| Compound | Case | Method | Remark | ⁶⁷Zn quadrupole coupling constant (C_Q) [MHz] | Quadrupole asymmetry parameter η |
|---|---|---|---|---|---|
| a-InGaZnO4 obtained at a quenching rate of 3 K ps⁻¹ | Zn atom (bonded to 4 O; 3.79 Å from the defect) at an O vacancy (charge +2; the missing O was bonded to 1 In and 2 Ga; nearest metals Ga at 2.2 Å, In at 2.5 Å, Ga at 2.7 Å, Ga at 3.2 Å and In at 3.7 Å) | DFT-r2SCAN | such values missed their lab check; a learned potential made the glass; includes a lasting rearrangement of the glass | 9.2 | 0.51 |